Simulation summary

| Formula | Case | Functional | Remark | Result |
|---|---|---|---|---|
| vacuum-separated Hf₀.₅Zr₀.₅O₂ (100) slab containing 4 cation planes and constructed from the antipolar orthorhombic structure (space group Pbca) | indexed on a 10.0 × 5.2 × 5.1 Å cell, Hf and Zr in alternate planes, bare | r2SCAN+rVV10 | not checked against measurements | layer-averaged bond length for cation layer 1 (layer 1 outermost, both faces averaged) 2.080 angstrom; layer-averaged bond length for cation layer 2 (layer 1 outermost, both faces averaged) 2.139 angstrom |
| M-phase (P21/c) ZrO₂ (-111) film with 5 layers of metal ions and vacuum on both sides | 1×2 cell, bare | r2SCAN+rVV10 | not checked against measurements | layer-averaged bond length for cation layer 1 (layer 1 outermost, both faces averaged) 2.122 angstrom; layer-averaged bond length for cation layer 2 (layer 1 outermost, both faces averaged) 2.143 angstrom; layer-averaged bond length for cation layer 3 (layer 1 outermost, both faces averaged) 2.142 angstrom |
| free-standing (010)-oriented film of polar orthorhombic HfO₂ (Pmn21, 5 cation layers thick) | indexed on a 3.4 × 5.1 × 3.8 Å cell, bare | r2SCAN+rVV10 | not checked against measurements | mean cation–anion bond length in cation layer 1 (numbered from the higher-vacuum-level side) 2.063 angstrom; mean cation–anion bond length in cation layer 2 (numbered from the higher-vacuum-level side) 2.111 angstrom; mean cation–anion bond length in cation layer 3 (numbered from the higher-vacuum-level side) 2.121 angstrom; mean cation–anion bond length in cation layer 4 (numbered from the higher-vacuum-level side) 2.107 angstrom; mean cation–anion bond length in cation layer 5 (numbered from the higher-vacuum-level side) 2.034 angstrom |